Computed values

TiCo in R-3m
functional: MEAM (force field)
remark: doubtful: the cell and its end members may not have kept one structure
energy of mixing from Ti and Co in the P63/mmc structure: -359.4 meV/atom